Crystal & Symmetry & System & Theory & Remark & Result & experiment \\
\hline
CuTa$_{2}$Te$_{4}$ & Pm & - & r2SCAN & - & compression modulus 64 GPa & - \\
K$_{6}$OTe$_{2}$ & Fm-3m & - & r2SCAN+rVV10 & - & calculated density 2.85 g/cc; E$_{hull}$ (compound itself excluded from the hull) 22 meV atom⁻¹; cohesion energy 2.70 eV per atom & - \\
BiSe$_{2}$ & C2/m & - & vdW-DF-cx & - & net spin moment 0.00 μB per atom & - \\
Bi$_{2}$OS$_{2}$(001) slab & P4/nmm & - & r2SCAN+D4 & - & ionization potential (IP) 5.11 eV & - \\
Ba$_{8}$GeW$_{16}$O$_{51}$(TeO$_{3}$)$_{7}$ & Cm & - & HSE06 & - & theoretical fundamental gap including spin–orbit effects 3.95 eV & - \\
Zr11VO24 & P1 & - & HSE06 & the magnetic order is undecided & net spin moment 0.03 μB per atom & - \\
Nd$_{3}$NS$_{3}$ & Pnma & - & HSE06 & - & calculated density 5.56 g/cc; E$_{hull}$ (compound itself excluded from the hull) -4 meV atom⁻¹ & - \\
Co$_{3}$Ta$_{4}$Se$_{12}$ & P-1 & - & HSE06 & - & theoretical E$_{g}$ 0.37 eV & - \\
SbAsS3 & P21/c & - & r2SCAN+rVV10 & - & V/N 24.9 Å^3/atom & - \\
Li$_{5}$Cu$_{2}$Ge$_{2}$(0001) slab & P-3m1 & - & r2SCAN & on (0001), O next to Li, H to Ge and Li & r2SCAN H$_{2}$O* dissociation barrier 0.76 eV; activation barrier E$_{a}$ for dissociative adsorption of H$_{2}$O(g) calculated with the r2SCAN functional 0.18 eV; transition-state (TS) energy for H$_{2}$O splitting at the r2SCAN level 0.176 eV & - \\
VO & Pmmn & - & HSE06 & - & K$_{HSE06}$ 181 GPa; G$_{HSE06}$ 104 GPa; elastic modulus E at the HSE06 level 262 GPa & - \\
La$_{17}$TiSn$_{6}$O$_{36}$ & P1 & - & r2SCAN & - & calculated density 5.90 g/cc; E$_{hull}$ (compound itself excluded from the hull) 131 meV atom⁻¹; cohesion energy 6.33 eV per atom & - \\
Ti$_{5}$VC$_{3}$ & C2/m & - & r2SCAN & the magnetic order is undecided & maximum atomic magnetic moment μ$_{max}$ 0.20 μ_B; μ$_{0M}$ 0.00 T; Fermi-level spin polarization magnitude 0.00 %; energy of the lowest non-ferromagnetic order relative to the ferromagnetic state -2 meV per magnetic atom & - \\
Ni$_{2}$HfSb(10-11) slab & P6$_{3}$/mmc & spin-restricted & r2SCAN+rVV10 & - & surface energy σ 2.06 J m⁻² & - \\
Ga$_{2}$Al$_{2}$SiO$_{8}$ & C2/m & - & HSE06 & - & theoretical E$_{g}$ 5.36 eV & - \\
BaGeO3 & P212121 & - & r2SCAN+rVV10 & - & calculated density 5.12 g/cc; E$_{hull}$ (compound itself excluded from the hull) 5 meV atom⁻¹; cohesion energy 5.50 eV per atom & BaGeO3 (hexagonal): density = 4.73 g/cm³ \\
BiBO3 & P21/c & - & r2SCAN & - & separation between the self-trapped electron level and the bottom of the conduction band 2.32 eV; stabilization energy due to electron self-trapping 0.75 eV; depth of the self-trapped electron level on Bi 2.32 eV & - \\
ZnIn$_{2}$Te$_{4}$ & I-4 & - & G0W0 from r2SCAN (with r2SCAN's spin-orbit coupling added) & - & theoretical E$_{g}$,dir − E$_{g}$ (G0W0+SOC) 0.00 eV & - \\
LaPd$_{2}$Si$_{2}$ & I4/mmm & - & r2SCAN & - & compression modulus 128 GPa & - \\
NdVO$_{3}$(001) slab & Pnma & - & r2SCAN & - & surface energy σ 1.55 J m⁻² & - \\
Ba12V4O19 & P4/m & - & HSE06 & - & theoretical E$_{g}$ 0.00 eV & - \\
NbW$_{3}$ & Fm-3m & - & r2SCAN & - & shear modulus of elasticity 127 GPa; elastic modulus 331 GPa & - \\
Ba$_{6}$GeO$_{2}$ & C2/m & - & r2SCAN+rVV10 & - & formation energy from the elements -1.42 eV per atom & - \\
Pb$_{9}$TiO$_{11}$ & P1 & spin-restricted & r2SCAN+rVV10 & - & formation energy from the elements -1.53 eV per atom & - \\
Li4Ag4Au & I4/mmm & - & r2SCAN & - & V/N 16.0 Å^3/atom & - \\
SrCu$_{2}$Al$_{3}$(10-10) slab & P6/mmm & - & r2SCAN & on the SrAl side of (10−10), next to Al and Sr & r2SCAN energy of H$_{2}$O fragments coadsorbed on neighboring sites -2.47 eV & - \\
Mg$_{2}$Pd$_{2}$Si & C2/c & - & r2SCAN & - & net spin moment 0.00 μB per atom & - \\
Bi3WO7 & C2 & - & r2SCAN+rVV10 & - & V/N 14.6 Å^3/atom & - \\
Zr$_{3}$GeN & Cmcm & - & r2SCAN & - & compression modulus 166 GPa & - \\
TiMo3 & Immm & (112) surface & the study of adsorption in HSE06 (starting from r2SCAN's structures) & - & HSE06 ΔE$_{ads}$(H) -1.04 eV & - \\
α-Mg$_{2}$GeO$_{4}$ & - & - & DD-RSH-CAM with spin-orbit coupling & - & theoretical E$_{g}$ 7.62 eV & Mg2GeO4 (spinel, Fd-3m): optical gap = 5.1 eV (film, spectroscopic ellipsometry) \\
Ag2SnTe3 & Cc & (010) surface & r2SCAN+rVV10 & - & surface energy σ 0.43 J m⁻² & - \\